Calculated properties

rhombohedral PbCdTe$_{2}$ [R-3m, No. 166], (11-20) face, 9.0 Å thin film by BLYP => ionisation energy 4.6 eV
rutile molybdenum dioxide [P4$_{2}$/mnm, No. 136], (001) face, 6.3 Å thin film by RPBE (remark: doubtful: it includes the strain energy of another functional's geometry) => surface energy σ 0.8 J/m²
rhombohedral Mg$_{2}$Zn$_{2}$Te$_{3}$Se [R3m, No. 160] by MACE-MPA-0 (machine-learned potential) => atomic volume 31 Å3/atom
Hf$_{3}$TiS$_{8}$, two-dimensional crystal by r2SCAN => ionisation energy 6.6 eV